Computed values

When a lone Al adatom at a step of Cu(100) whose edge runs along a close-packed row is calculated with r²SCAN+rVV10 (remark: this method missed its lab check on barriers), the hopping activation energy on the upper side of the step, on the terrace is 0.559 eV, the ledge diffusion barrier, hopping at the foot of the step is 0.356 eV, the barrier for adatom descent by rolling over the step edge, from the upper-edge site is 0.761 eV, the Schwoebel barrier for hopping over the step edge (descent saddle less terrace saddle) is 0.293 eV, the interlayer diffusion barrier by the exchange (push-out) mechanism, from the upper step edge is 0.401 eV and the additional step-edge barrier for exchange descent, taken as descent saddle energy minus terrace saddle energy is -0.067 eV.